Calculated properties

When the reaction H(surface) + 1/2 F2(g) → F(surface) + 1/2 H2(g) on diamond(111), with one H on each top C atom, after replacing 1.1 H per nm² by F (0.88 nm² supercell) is calculated with RPBE//r2SCAN+rVV10 (remark: r2SCAN+rVV10 missed its lab check on metals), the mean reaction energy (from zero up to this coverage) is -1.86 eV.

When a C atom (bonded to O and Co) of intact adsorbed CoCp(CO)2 on bare, unpassivated (10-10) GaN (coverage = 1.01/nm2) is calculated with HSE06 ΔSCF on r2SCAN+rVV10 geometries (remark: its lab check passed, but had no case like this; less sure, as electrons probably drifted into a level that the hole pulls down), the core-level C 1s binding energy (from the vacuum level of the adsorbate-free surface, calibrated to one measured line) is 292.39 eV.

We ran HSE06 on a Ti substitutional on Cd in ordered Mg0.75Cd0.25Te (P-43m, cubic) (ordered phase of the alloy) (remark: spin-orbit coupling matters here, and is left out; less sure for a partly filled d or f shell; the host's gap may be too narrow; this method missed its lab check) and found that its transition level above valence band (+1/0) is 1.07 eV and its transition level below conduction band (+1/0) is 1.68 eV.

When a single tin adatom at an A-type step, with its square microfacet, on Ru(0001) is calculated with transition-state theory on RPBE with PBEsol's prefactor (remark: the same calculation in r2SCAN+rVV10 missed its lab check on barriers), the rate per path of hopping on the terrace (25 °C) is 1.5e+10 s⁻¹ and the rate per path of hopping on the terrace (100 °C) is 3.8e+10 s⁻¹.

When a single vacancy neighboring In on a lattice site in diamond-cubic Ge (Fd-3m, cubic) (at the measured lattice, charge 0, spin 1/2, about C2h symmetry, nucleus: Ge with 4 Ge at 2.45 to 2.49 Å, 2.49 Å from the atom with the most spin, mean of 2 alike) is calculated with HSE06 (remark: probably depends on the cell's size; sensitive to the k-mesh; rough, as it's sensitive to the k-mesh; the isotropic part lacks core polarization), the principal ⁷³Ge hyperfine value (smallest in size) is -6.64 MHz, the principal ⁷³Ge hyperfine value (middle in size) is -7.05 MHz and the principal ⁷³Ge hyperfine value (largest in size) is -7.83 MHz.

We ran harmonic transition-state theory on optB88-vdW//rev-vdW-DF2 on the reaction Si3H8* → SiH3SiH2SiH2* + H* on Co/Si-terminated CoSi(100) precovered with 1.9 (Cp) per nm² (1.56 nm² cell) (remark: the same calculation in rev-vdW-DF2 missed its lab check on clean surfaces' barriers) and found that its log10 of the reaction probability per collision from the gas (300 °C, if the layer doesn't block it) is 0.0.

We ran r2SCAN ΔSCF on r2SCAN+rVV10 geometries on a C atom (bonded to 2 H and 2 F) of intact adsorbed CH2F2 on surface-hydroxylated m-HfO2(-111) (2.3 OH_t and 2.3 OH_br per nm²) (coverage = 0.76/nm2) (remark: its lab check passed, but had no case like this; less sure, as electrons probably drifted into a level that the hole pulls down) and found that its core-level C 1s binding energy (from the vacuum level of the adsorbate-free surface, calibrated to one measured line) is 295.19 eV.

When an ordered monolayer of the phosphonic acid C7H9O3P (R-PO(OH)2 → RPO3H* + ½ H2, R = benzyl) on clean gold (111) surface (4.58 × 10¹⁴ molecules/cm², 2 per cell) is calculated with BEEF-vdW on rev-vdW-DF2 geometries (remark: not checked against measurements; without the herringbone reconstruction), the reaction energy per molecule (from the uncoated surface and the gas, negative if favourable) is -0.19 eV and the work function of the uncoated surface is 5.38 eV.

We ran HSE06 on r2SCAN geometries on an O atom (bonded to 3 In and 1 Zn; 2.91 Å from the defect) at an O vacancy holding one H (charge -1; as H on metal; the missing O was bonded to 2 In and 2 Zn; nearest metals Zn at 1.9 Å, In at 2.2 Å, In at 2.3 Å, Zn at 2.3 Å and Zn at 3.0 Å) in amorphous mixed oxide of indium, gallium and zinc in the atomic proportions 3:1:1 (remark: such values missed their lab check; a learned potential made the glass; it may ionize in a larger cell; metals trap two of the electrons, and in HSE06 such forms are almost never as stable as charge +1) and found that its quadrupole coupling C_Q of ¹⁷O is 2.57 MHz.

When an In atom (with a share of the trapped electrons; neighbours O at 2.22, 2.27, 2.34 and 2.39 Å; H at 2.12 Å; nearest metal In at 2.84 Å; 1.73 Å from the defect) at an O vacancy holding one H (charge -1; as H on metal; the missing O was bonded to 2 In and 2 Zn; nearest metals In at 1.7 Å, Zn at 1.9 Å, In at 2.1 Å, Zn at 2.4 Å and Ga at 3.4 Å) in amorphous InGaZnO4 (cooled at 3 K/ps) is calculated with LAK on r2SCAN geometries (remark: such values missed their lab check, which had only other elements; a learned potential made the glass; it may ionize in a larger cell; metals trap two of the electrons, and in HSE06 such forms are almost never as stable as charge +1; the sign means little, as η is near 1), the quadrupole coupling C_Q of ¹¹⁵In is -205 MHz and the field-gradient asymmetry η is 0.83.

We ran r2SCAN on r2SCAN+rVV10 geometries on a surface Ta atom (bonded to H and 10 Ta, and to Si of the adsorbate; 0.1 Å above the adsorbate-free surface's top heavy atom; Ta-Ta 2.82 to 3.37 Å, Ta-adsorbate Si 2.84 Å) beside reacted SiH3(NiPr2) (split into C6H14NSi (on Ta) and 3 × H (on Ta)) on bare Ta(110) surface (coverage = 0.81/nm2) (remark: other products may be lower) and found that its Bader charge of Ta (ground state) is 0.31 e and its Bader charge of Ta (with the core hole, counting its charge) is -0.42 e.

We ran rev-vdW-DF2 on an ordered monolayer of the thiol C12H26S (R-SH → RS* + ½ H2, R = dodecyl) on clean β-Mo2N (001) surface (5.54 × 10¹⁴ molecules/cm², 1 per cell) (remark: this kind of calculation missed its lab check; r2SCAN+rVV10's magnetism here may be an artefact; such tilts were far too large) and found that its tilt of the tails from the surface normal is 22 degrees.

We ran r2SCAN+rVV10 with HSE06 band edges on a Sb substitutional on Zn in ordered Mg0.5Zn0.5Se (P-4m2, tetragonal) (ordered phase of the alloy, optimal growth conditions for incorporation, chemical potentials of 0 eV (Sb) and -1.18 eV (Zn) relative to their elemental references) (remark: not checked against measurements) and found that its formation energy with Fermi level in mid gap is 1.33 eV.

We ran HSE06 on a Zr substitutional on Al neighboring a C substitutional on N in wurtzite AlN (most stable geometry for each charge state) (remark: not checked against measurements) and found that its lowest principal value of the elastic dipole (positive if it expands the crystal) (charge +1, Fermi level at the valence band top) is 12.8 eV, its middle principal value of the elastic dipole (positive if it expands the crystal) (charge +1, Fermi level at the valence band top) is 16.0 eV and its highest principal value of the elastic dipole (positive if it expands the crystal) (charge +1, Fermi level at the valence band top) is 16.0 eV.

We ran HSE06 on r2SCAN+rVV10 geometries on polar Pca2₁ Hf0.5Zr0.5O2 with cation-site fractions of 6.25% La and 6.25% Ta ((001) film, equibiaxial strain +2%, one SQS realization (Hf14Zr14La2Ta2O64), lowest unconstrained path found for polarization switching in 32 f.u.) and found that its theoretical band gap (at the transition state) is 5.37 eV.

When an O atom (bonded to 1 In and 2 Ga at 1.81 to 2.38 Å) in amorphous ternary oxide containing indium and gallium in a mole ratio of 1 to 5 (sample 3, generated by quenching, no defect introduced) is calculated with r²SCAN (remark: such values missed their lab check; a learned potential made the glass), the quadrupole coupling C_Q of ¹⁷O is 5.25 MHz and the field-gradient asymmetry η is 0.72.

We ran r2SCAN + transition-state theory with a kT/h prefactor on a near-interface Ga dangling bond backed by three N, Al2O3 on Al0.25Ga0.75N(0001) (0.9 Å into the Al0.25Ga0.75N from interface 1, the Ga face, (0001), of Al0.25Ga0.75N against Al2O3, total charge 0, reaction: among the atoms of Ga-F + H2O, a step that breaks Ga-F, O-Al, Al-F and O-H and forms O-H, Al-O and Al-F) (remark: one path at one site in one model; a more direct path may be much lower; not checked against measurements) and found that its log10 of the zero-point-corrected reverse rate per second (at 125 °C) is 0.0 and its log10 of the zero-point-corrected reverse rate per second (at 400 °C) is 5.5.

We ran G₀W₀@r2SCAN + r2SCAN relaxation energies on a Bi substitutional on Li in ferroelectric LiNbO3 (R3c, rhombohedral) (remark: spin-orbit coupling matters here, and is left out; an unsure finite-size correction; the host's gap is unsure; not converged with the cell's size; not checked against measurements) and found that its transition level above valence band (+4/+2) is 1.87 eV.

We ran BEEF-vdW on rescaled rev-vdW-DF2 geometries on the Si-terminated (021) surface of C49-TiSi2 containing one As-on-Ti point defect at a depth of 1.3 Å (axes a < c < b, As shifts off its nominal site) (remark: the same calculation in rev-vdW-DF2 missed its lab check on pure metals; the real surface would probably be partly covered by its own adatoms; metastable, as the impurity lies lower away from the site; reference state: metastable, as a structure with a displaced host atom lies lower) and found that its segregation energy (from the like site 4.5 Å deep, negative if this site is favored) is -2.11 eV.

We ran HSE06 on an N atom (bonded to 2 Al at 1.76 to 1.83 Å and 1 Ga at 1.89 Å; 2.8 Å from the defect's centre; 1.2 Å into the Al0.25Ga0.75N from the interface at the N face (000-1) of Al0.25Ga0.75N) at an N vacancy (charge +3; 3.3 Å into the Al0.25Ga0.75N from the interface at the N face (000-1) of Al0.25Ga0.75N) in a stack of Si3N4 on the polar faces of Al0.25Ga0.75N (remark: one small model of the interface) and found that its intrinsic-atomic-orbital (IAO) charge of N (ground state) is -1.03 e.

We ran ωB97M-V without VV10//ωB97X-D3(BJ) on gaseous Mg(iPr)2 (name: diisopropylmagnesium) and found that its dipole moment is 0.46 D.

We ran HSE06 + transition-state theory with a kT/h prefactor on a Si dangling bond (backed by two Si and one O) near the interface of HfO2 on Si(001) (0.4 Å into the Si from interface 1, the upper (001) face of Si against HfO2, total charge 0, reaction: Si-H + H′2 → Si-H′ + HH′) (remark: one path at one site in one model; this method missed its lab check) and found that its log10 of the zero-point-corrected forward rate per second (at 125 °C) is -12.7 and its log10 of the zero-point-corrected forward rate per second (at 400 °C) is -2.0.

When an Au substitutional on In in bixbyite In2O3 (Ia-3, cubic) (at the In site with 6 O neighbors (average distance 2.18 Å), spin moment 0 μB in the +2 charge state and 1 μB in the +1 charge state) is calculated with HSE06 (remark: one charge is never the lowest (negative U)), the transition level above valence band (+2/+1) is 1.44 eV and the transition level below conduction band (+2/+1) is 1.17 eV.

We ran r²SCAN on a Ga atom (bonded to 5 O; 4.00 Å from the defect) at an O vacancy (charge 0; the missing O was bonded to 1 In, 1 Ga and 1 Zn; nearest metals Zn at 2.1 Å, In at 2.3 Å, Ga at 2.5 Å, Ga at 2.6 Å and Zn at 3.2 Å) in amorphous mixed oxide of indium, gallium and zinc in the atomic proportions 3:2:1 (remark: such values missed their lab check; a learned potential made the glass; the sign means little, as η is near 1) and found that its quadrupole coupling C_Q of ⁷¹Ga is -15.1 MHz and its field-gradient asymmetry η is 0.90.